Computed values

transition-state theory on rev-vdW-DF2 on r2SCAN+rVV10 geometries predicts that one Cl2 molecule in porous OSG low-k dielectric (SiCOH) with Si:CH3 = 3:2 (represented by Si₂₇C₁₈O₄₅H₅₄) (remark: not checked against measurements; the glass is a bond-switching model; for the intact gas, which may also react with the glass; uncertain by an order of magnitude or more; a real film may be far more permeable; in some cells what the saddle joins is unconfirmed, or one of the path's saddles is unconfirmed, so the barrier may be too low, or the top is approximate, as no saddle converged, or a lower path may be missing, or the barrier is only a lower bound for its path) has a common logarithm of the infinite-dilution permeability in mol m⁻¹ s⁻¹ Pa⁻¹ at T = 200 °C (median of 5 supercells) of -12.3 and a common logarithm of the infinite-dilution permeability in mol m⁻¹ s⁻¹ Pa⁻¹ at T = 400 °C (median of 5 supercells) of -12.8.
transition-state theory on r2SCAN+rVV10 predicts that one NH3 molecule in hydrogenated a-C containing 36 atom % H (C₉₆H₅₄ supercell) (remark: not checked against measurements; the glass is a bond-switching model; may hold only below about 10^4 Pa; for the intact gas, which may also react with the glass; uncertain by an order of magnitude or more; a real film may be far more permeable) has a common logarithm of the infinite-dilution permeability in mol m⁻¹ s⁻¹ Pa⁻¹ at T = 25 °C (median of 5 supercells) of -43.0.
transition-state theory on r2SCAN+rVV10 predicts that one NO molecule in hydrogenated amorphous silicon nitride (SiN:H) with 20% H (modelled as Si44N62H26) (remark: not checked against measurements; the glass is a bond-switching model; the search can miss sites where the gas takes an electron or reacts; for the intact gas, which may also react with the glass; uncertain by an order of magnitude or more; a real film may be far more permeable; in some cells the gas is partly an ion, which semilocal DFT favours, or the gas reacts beyond the saddle, or some of the gas's spin passes to the glass) has a common logarithm of the infinite-dilution permeability in mol m⁻¹ s⁻¹ Pa⁻¹ at T = 25 °C (median of 5 supercells) of -48.0, a common logarithm of the infinite-dilution permeability in mol m⁻¹ s⁻¹ Pa⁻¹ at T = 200 °C (median of 5 supercells) of -36.2 and a common logarithm of the infinite-dilution permeability in mol m⁻¹ s⁻¹ Pa⁻¹ at T = 400 °C (median of 5 supercells) of -30.2.
transition-state theory on PBE0-D3(BJ) on r2SCAN+rVV10 geometries gives one H2O molecule in carbon-doped oxide (SiCOH) with one CH3 per Si (amorphous Si₂₂C₂₂O₃₃H₆₆ model) (remark: not checked against measurements; the glass is a bond-switching model; may hold only below about 10^4 Pa; uncertain by an order of magnitude or more; a real film may be far more permeable; in some cells a lower path may be missing) a common logarithm of the infinite-dilution permeability in mol m⁻¹ s⁻¹ Pa⁻¹ at T = 25 °C (median of 5 supercells) of -14.4.
transition-state theory on r2SCAN+rVV10 predicts that one NH3 molecule in P-doped amorphous SiO2 (PSG) with eight Si atoms for every P atom (simulation cell Si₃₂P₄O₇₄) (at the bottleneck of one simulation cell, within a ring of 7 Si, 2 P and 9 O, centered 2.32 Å from the nearest atom of the unperturbed glass, shortest contact H···O 2.05 Å) (remark: not checked against measurements; the glass is a bond-switching model; may hold only below about 10^3 Pa; uncertain by an order of magnitude or more; a real film may be far more permeable) has a cell-specific log10 permeability (mol/(m s Pa), dilute gas, T = 25 °C) of -18.3.
transition-state theory on r2SCAN+rVV10 gives one H2O molecule in a-Si:H with 10 at.% H (H₁₂Si₁₀₈ model) (bottleneck of one simulation cell, 8-membered Si ring, centred 1.77 Å from the closest atom of the pristine glass, closest contact O···Si 1.91 Å) (remark: not checked against measurements; a learned potential made the glass; bonds of the glass change; may hold only below about 10^4 Pa; for the intact gas, which may also react with the glass; a lower path may be missing; uncertain by an order of magnitude or more; a real film may be far more permeable) a cell-specific log10 permeability (mol/(m s Pa), dilute gas, T = 25 °C) of -59.9.
transition-state theory on rev-vdW-DF2 on r2SCAN+rVV10 geometries predicts that one Kr atom in SiO₂ (amorphous) (remark: not checked against measurements; a learned potential made the glass; may hold only below about 10^5 Pa; uncertain by an order of magnitude or more) has a common logarithm of the infinite-dilution permeability in mol m⁻¹ s⁻¹ Pa⁻¹ at T = 25 °C (median of 5 supercells) of -44.0.
transition-state theory on r2SCAN+rVV10 gives one HF molecule in amorphous SiOCN network in which 11% of the atoms are hydrogen (simulation cell Si₄₀O₄₀N₁₈C₁₀H₁₄) (at one cell's bottleneck, in a ring of 12 Si, 1 C, 5 N and 6 O atoms, centred 2.33 Å from the nearest atom of the undisturbed glass, closest contact H to H 1.78 Å) (remark: not checked against measurements; the glass is a bond-switching model; for the intact gas, which may also react with the glass; one of the path's saddles is unconfirmed, so the barrier may be too low; uncertain by an order of magnitude or more; a real film may be far more permeable) a cell-specific log10 permeability (mol/(m s Pa), dilute gas, T = 200 °C) of -11.7 and a cell-specific log10 permeability (mol/(m s Pa), dilute gas, T = 400 °C) of -12.2.
transition-state theory on r2SCAN+rVV10 gives one Cl2 molecule in organosilicate glass (SiCOH) with CH2 as a quarter of its bridges (modelled as Si32C16O48H32) (at one cell's bottleneck, in a ring of 8 Si, 1 C and 7 O atoms, centred 1.45 Å from the nearest atom of the undisturbed glass, closest contact Cl to H 2.40 Å) (remark: not checked against measurements; the glass is a bond-switching model; may hold only below about 10^4 Pa; for the intact gas, which may also react with the glass; uncertain by an order of magnitude or more; a real film may be far more permeable) a cell-specific log10 permeability (mol/(m s Pa), dilute gas, T = 25 °C) of -29.4.
transition-state theory on r2SCAN on r2SCAN+rVV10 geometries gives one Ar atom in a-SiC:H (42 at.% H, Si₄₀C₄₄H₆₀) (remark: not checked against measurements; the glass is a bond-switching model; uncertain by an order of magnitude or more; a real film may be far more permeable; in some cells the top is approximate, as no saddle converged) a common logarithm of the infinite-dilution permeability in mol m⁻¹ s⁻¹ Pa⁻¹ at T = 25 °C (median of 5 supercells) of -55.8, a common logarithm of the infinite-dilution permeability in mol m⁻¹ s⁻¹ Pa⁻¹ at T = 200 °C (median of 5 supercells) of -40.4 and a common logarithm of the infinite-dilution permeability in mol m⁻¹ s⁻¹ Pa⁻¹ at T = 400 °C (median of 5 supercells) of -32.6.
transition-state theory on r2SCAN+rVV10 gives one HF molecule in FSG (SiOF) with 7 at.% F (modeled as Si₃₆F₈O₆₈) (one amorphous cell, at its Si8O8 ring bottleneck, nearest atom 2.23 Å from the center in the gas-free matrix, minimum penetrant–matrix distance H–O 1.76 Å) (remark: not checked against measurements; the glass is a bond-switching model; may hold only below about 10^4 Pa; uncertain by an order of magnitude or more; a real film may be far more permeable) a cell-specific log10 permeability (mol/(m s Pa), dilute gas, T = 25 °C) of -13.5.
transition-state theory on r2SCAN+rVV10 predicts that one Ar atom in amorphous sp²-BN (bottleneck site of one supercell, within a ring formed by 6 B and 6 N atoms, centred 1.79 Å from the closest atom of the undistorted network, shortest contact Ar···B = 2.42 Å) (remark: not checked against measurements; the glass is a bond-switching model; uncertain by an order of magnitude or more; a real film may be far more permeable) has a cell-specific log10 permeability (mol/(m s Pa), dilute gas, T = 25 °C) of -88.7, a cell-specific log10 permeability (mol/(m s Pa), dilute gas, T = 200 °C) of -61.2 and a cell-specific log10 permeability (mol/(m s Pa), dilute gas, T = 400 °C) of -47.2.
transition-state theory on r2SCAN+rVV10 gives one HCl molecule in borophosphosilicate glass with three B and two P to 14 Si (modelled as Si28B6P4O75) (at one cell's bottleneck, in a ring of 5 Si, 1 B, 1 P and 7 O atoms, centred 2.22 Å from the nearest atom of the undisturbed glass, closest contact H to O 2.19 Å) (remark: not checked against measurements; the glass is a bond-switching model; may hold only below about 10^4 Pa; for the intact gas, which may also react with the glass; uncertain by an order of magnitude or more; a real film may be far more permeable) a cell-specific log10 permeability (mol/(m s Pa), dilute gas, T = 25 °C) of -32.1.
transition-state theory on r2SCAN+rVV10 predicts that one Ar atom in amorphous Si2N2O (at one cell's bottleneck, in a ring of 6 Si, 2 N and 4 O atoms, centred 1.97 Å from the nearest atom of the undisturbed glass, closest contact Ar to N 2.38 Å) (remark: not checked against measurements; a learned potential made the glass; uncertain by an order of magnitude or more; a real film may be far more permeable) has a cell-specific log10 permeability (mol/(m s Pa), dilute gas, T = 25 °C) of -78.7, a cell-specific log10 permeability (mol/(m s Pa), dilute gas, T = 200 °C) of -55.0, a cell-specific log10 permeability (mol/(m s Pa), dilute gas, T = 400 °C) of -42.9 and a cell-specific log10 permeability (mol/(m s Pa), dilute gas, T = 900 °C) of -30.8.
transition-state theory on r2SCAN on r2SCAN+rVV10 geometries predicts that one HCl molecule in hydrogenated amorphous SiCN with 21 atomic percent hydrogen (simulated as Si₄₆N₃₂C₂₆H₂₈) (remark: not checked against measurements; the glass is a bond-switching model; may hold only below about 10^2 Pa; for the intact gas, which may also react with the glass; may be too low, as a cell with no path isn't counted; uncertain by an order of magnitude or more; a real film may be far more permeable) has a log10 of the permeability in mol/(m s Pa) (dilute gas, 25 °C, median from one cell) of -35.0.
transition-state theory on r2SCAN+rVV10 gives one HCl molecule in H-free amorphous silicon oxycarbide with 9 at.% C (Si₄₂C₁₀O₆₄ model) (one amorphous cell, at its Si7O7 ring bottleneck, nearest atom 2.33 Å from the center in the gas-free matrix, minimum penetrant–matrix distance H–O 2.19 Å) (remark: not checked against measurements; the glass is a bond-switching model; for the intact gas, which may also react with the glass; uncertain by an order of magnitude or more; a real film may be far more permeable) a cell-specific log10 permeability (mol/(m s Pa), dilute gas, T = 200 °C) of -27.5, a cell-specific log10 permeability (mol/(m s Pa), dilute gas, T = 400 °C) of -23.8 and a cell-specific log10 permeability (mol/(m s Pa), dilute gas, T = 900 °C) of -19.9.
transition-state theory on r2SCAN on r2SCAN+rVV10 geometries predicts that one He atom in Nb₂O₅ (amorphous) (remark: not checked against measurements; a learned potential made the glass; uncertain by an order of magnitude or more; a real film may be far more permeable) has a common logarithm of the infinite-dilution permeability in mol m⁻¹ s⁻¹ Pa⁻¹ at T = 25 °C (median of 5 supercells) of -23.5, a common logarithm of the infinite-dilution permeability in mol m⁻¹ s⁻¹ Pa⁻¹ at T = 200 °C (median of 5 supercells) of -19.6 and a common logarithm of the infinite-dilution permeability in mol m⁻¹ s⁻¹ Pa⁻¹ at T = 400 °C (median of 5 supercells) of -17.7.